Simulation summary

β-Si3N4(0001) with 6.0 OH and 6.0 NH per nm², surface N atom (bonded to 2 Si, and to F of the adsorbate; accepting an H bond from O; 1.4 Å below the adsorbate-free surface's top heavy atom) beside reacted F2 (split into HF (with H from the slab, with no bond to the surface) and F (on N)), coverage 0.67 per nm² / r2SCAN ΔSCF on r2SCAN+rVV10 geometries (remark: its lab check passed, but had no case like this; the surface is metastable, as it has a lower form; other products may be lower; less sure, as electrons probably drifted into a level that the hole pulls down) / N 1s XPS binding energy referred to the vacuum level of the surface before adsorption and calibrated to a single measured peak: 405.28 eV / nitrogen 1s core-electron binding energy shift (ΔCEBE) from the same level in the substrate: 2.45 eV / screening component of the substrate-referenced nitrogen 1s binding-energy shift: 0.30 eV